First-principles data

formula & space group & case & method & result \\
\hline
KNaCd2Sb2 & P-3m1 & (11-20) surface, 4.8 Å film & HSE06 & surface energy 0.3 J/m² \\
MgCd₂SSe₂ & Cm, No. 8 & bismuth at the selenium position (site 4 of 4), 1 in 12 & HISS & calculated widest gap near the Fermi level 1.116 eV; calculated gap between filled and empty levels 1.116 eV; net spin moment of the cell 1 μB; largest spin moment on one atom 0.306 μB \\
BaSr₂SnO & P4/mmm, No. 123 & - & PBEsol & bulk modulus 46 GPa \\
W₂MoReS₈ & Imm2, No. 44 & bismuth at the tungsten position, 1 in 4 & rVV10 & density of states within about 0.4 eV of the Fermi level 0.433 states/eV per atom \\